According to LDA, alpha-GeTe (P = 3 GPa) has a lowest optical phonon at the zone centre (negative if imaginary) of 73.78 cm⁻¹.